Calculated properties

Compound, System, Theory, Remark, Result
protolytic ligand substitution of MoI₄(g) with (CH₃)₂NNH₂(g) that produces Mo(CH₃N(CH₃)NH)I3(g) and releases HI(g), -, ωB97X-D3(BJ), -, ΔS of reaction at 1 bar and 298 K -13.8 J/(mol K); vibrational zero-point term in Δ_rH -13.8 kJ mol⁻¹
vapor-phase reaction of CoCl₂(TMEDA) with SiH₂Cl₂ to form CoHCl(TMEDA) and SiHCl₃, tmeda: tetramethylethylenediamine, ωB97X-D3(BJ), -, ΔS of reaction at 1 bar and 298 K 6.1 J/(mol K); vibrational zero-point term in Δ_rH -5.9 kJ mol⁻¹
protolytic ligand substitution of RuCl₄(g) with (CH₃)₂NNH₂(g) that produces Ru(CH₃N(CH₃)NH)Cl₃(g) and releases HCl(g), -, ωB97X-D3(BJ), a ground state's spin is unsure, ΔS of reaction at 1 bar and 298 K -31.4 J/(mol K); vibrational zero-point term in Δ_rH -7.8 kJ mol⁻¹
gas-phase silylation reaction NbBr₅ + Si₂Cl₆ → Nb(SiCl₃)Br₄ + SiBrCl₃, -, ωB97X-D3(BJ), an atom bridges the metal and another atom in the product, ΔS of reaction at 1 bar and 298 K 5.5 J/(mol K); vibrational zero-point term in Δ_rH 0.6 kJ mol⁻¹
the gas-phase reaction LaCp2(CF3) → LaCp2 + CF3, -, PBE0-D3(BJ), not checked against measurements, "reaction entropy ΔS_r (298 K, 1 bar) 178 J/(mol K)"
the gas-phase ligand exchange In(CH3)3 + SiF4 → In(CH3)2F + SiF3CH3, -, ωB97X-D3(BJ), -, ΔS of reaction at 1 bar and 298 K 5.4 J/(mol K); vibrational zero-point term in Δ_rH 2.9 kJ mol⁻¹
gas-phase reaction between NiCl₂ and SiF₂ yielding the insertion product Ni(SiClF₂)Cl, -, ωB97X-D3(BJ), the bond is only partly broken in the product, ΔS of reaction at 1 bar and 298 K -162.7 J/(mol K); vibrational zero-point term in Δ_rH 8.6 kJ mol⁻¹
abstraction WOCl₄(g) + GeH₃(g) → WOCl₃(g) + GeH₃Cl(g), -, ωB97X-D3(BJ), -, ΔS of reaction at 1 bar and 298 K 30.7 J/(mol K); vibrational zero-point term in Δ_rH 6.3 kJ mol⁻¹
gas-phase ligand exchange Pt(CH3)2(cod) + Al(N(CH3)2)3 → Pt(N(CH3)2)(CH3)(cod) + Al(N(CH3)2)2(CH3), "cod: 1,5-cyclooctadiene", ωB97X-D3(BJ), -, ΔS of reaction at 1 bar and 298 K 7.2 J/(mol K); vibrational zero-point term in Δ_rH 1.2 kJ mol⁻¹
protonolysis reaction Al(CH₃)ClI(g) + HI(g) → AlClI₂(g) + CH₄(g), -, ωB97X-D3(BJ), -, ΔS of reaction at 1 bar and 298 K -29.4 J/(mol K); vibrational zero-point term in Δ_rH 12.4 kJ mol⁻¹
Pt(CH₃)₂(cod)(g) + Al(C₂H₅)₃(g) → Pt(C₂H₅)(CH₃)(cod)(g) + Al(C₂H₅)₂(CH₃)(g), "cod: 1,5-cyclooctadiene", ωB97X-D3(BJ), -, ΔS of reaction at 1 bar and 298 K 9.6 J/(mol K); vibrational zero-point term in Δ_rH 0.0 kJ mol⁻¹
gas-phase protolysis Ti(NH2)CpCl2 + NH3 → Ti(NH2)2CpCl + HCl, -, ωB97X-D3(BJ), -, ΔS of reaction at 1 bar and 298 K 8.9 J/(mol K); vibrational zero-point term in Δ_rH -12.0 kJ mol⁻¹
gas-phase protolysis Ti(CH3)2Cp2 + N2H4 → Ti(NH2NH)(CH3)2Cp + CpH, -, ωB97X-D3(BJ), -, ΔS of reaction at 1 bar and 298 K 33.3 J/(mol K); vibrational zero-point term in Δ_rH -12.0 kJ mol⁻¹
gas-phase reaction between InCl₃ and SiHCl yielding the insertion product In(SiHCl₂)Cl₂, -, ωB97X-D3(BJ), -, ΔS of reaction at 1 bar and 298 K -154.2 J/(mol K); vibrational zero-point term in Δ_rH 10.9 kJ mol⁻¹
gas-phase reaction Ti(C5Me5)(OMe)3 + SiH4 → Ti(C5Me5)H(OMe)2 + SiH3(OMe), -, PBE0-D3(BJ), not checked against measurements, "reaction entropy ΔS_r (298 K, 1 bar) 27 J/(mol K)"
gas-phase protolysis YCp3 + HI → YCp2I + CpH, -, ωB97X-D3(BJ), -, ΔS of reaction at 1 bar and 298 K 61.1 J/(mol K); vibrational zero-point term in Δ_rH 9.7 kJ mol⁻¹
the gas-phase reaction MoBr4 + NH3 → MoBr3(NH2) + HBr, -, PBE0-D3(BJ), not checked against measurements, "reaction entropy ΔS_r (298 K, 1 bar) 17 J/(mol K)"
gas-phase abstraction Ti(CH3)2Cp2 + H → Ti(CH2)(CH3)Cp2 + H2, -, ωB97X-D3(BJ), -, ΔS of reaction at 1 bar and 298 K 24.0 J/(mol K); vibrational zero-point term in Δ_rH -7.6 kJ mol⁻¹
bimolecular gas-phase exchange CoCl₂ + Zn(C₂H₅)₂ → Co(C₂H₅)Cl + Zn(C₂H₅)Cl, -, ωB97X-D3(BJ), -, ΔS of reaction at 1 bar and 298 K 18.1 J/(mol K); vibrational zero-point term in Δ_rH -1.3 kJ mol⁻¹
gas-phase ligand exchange Ti(CH3)2Cp2 + Si2H6 → TiH(CH3)Cp2 + CH3SiH2SiH3, -, ωB97X-D3(BJ), -, ΔS of reaction at 1 bar and 298 K 33.8 J/(mol K); vibrational zero-point term in Δ_rH -1.0 kJ mol⁻¹
protonolysis reaction BBr(NH₂)₂(g) + NH₃(g) → B(NH₂)₃(g) + HBr(g), -, ωB97X-D3(BJ), -, ΔS of reaction at 1 bar and 298 K 13.0 J/(mol K); vibrational zero-point term in Δ_rH -11.2 kJ mol⁻¹
gas-phase abstraction SiH(N(CH3)2)3 + F → Si(N(CH3)2)3 + HF, -, ωB97X-D3(BJ), -, ΔS of reaction at 1 bar and 298 K 35.4 J/(mol K); vibrational zero-point term in Δ_rH -1.1 kJ mol⁻¹
gas-phase ligand exchange Ti(N(CH3)2)3Cp + Si2H6 → TiH(N(CH3)2)2Cp + CH3N(CH3)SiH2SiH3, -, ωB97X-D3(BJ), -, ΔS of reaction at 1 bar and 298 K 25.7 J/(mol K); vibrational zero-point term in Δ_rH 1.2 kJ mol⁻¹
the gas-phase protolysis ScCl3 + CH3OH → Sc(CH3O)Cl2 + HCl, -, ωB97X-D3(BJ), -, ΔS of reaction at 1 bar and 298 K -2.1 J/(mol K)
gas-phase silylation Ti(CH3)2Cp2 + SiH4 → Ti(SiH3)(CH3)2Cp + CpH, -, ωB97X-D3(BJ), -, ΔS of reaction at 1 bar and 298 K 86.1 J/(mol K); vibrational zero-point term in Δ_rH -9.9 kJ mol⁻¹
gas-phase ligand transfer Hf(N(CH₃)₂)4 + SiCl₄ -> Hf(N(CH₃)₂)3Cl + SiCl₃N(CH₃)₂, -, ωB97X-D3(BJ), -, ΔS of reaction at 1 bar and 298 K 15.3 J/(mol K); vibrational zero-point term in Δ_rH 6.5 kJ mol⁻¹
the gas-phase abstraction Mo(PhMe)2 + OH → Mo(cyclo[C(CH2)CHCHCHCHCH])(PhMe) + H2O, -, ωB97X-D3(BJ), -, ΔS of reaction at 1 bar and 298 K 24.0 J/(mol K); vibrational zero-point term in Δ_rH 0.6 kJ mol⁻¹
the gas-phase ligand exchange SiH2I2 + BCl3 → SiHClI2 + BHCl2, -, ωB97X-D3(BJ), -, ΔS of reaction at 1 bar and 298 K 14.7 J/(mol K); vibrational zero-point term in Δ_rH 2.2 kJ mol⁻¹